Calculated properties

Crystal; Symmetry; Functional; Resistivity times mean free path along worst axis [×10⁻¹⁶ Ω m²]
nickel sulphide (NiS); #136; r2SCAN; 18.7